Calculated properties

According to r2SCAN on HSE06 geometries, a vacancy of O next to a vacancy of O in cubic Y2O3 (Ia-3) (charge +1, spin 1/2, about C2 symmetry, nucleus: Y with 5 O at 2.18 to 2.30 Å, 3.62 Å from the atom with the most spin, mean of 2 alike) (remark: hardly checked against measurements for such a metal; the orbital term is left out, and may be large; the isotropic part lacks core polarization) has an isotropic ⁸⁹Y hyperfine coupling a of -28.0 MHz and an axial ⁸⁹Y hyperfine coupling b (A∥ = a + 2b) of -5.33 MHz.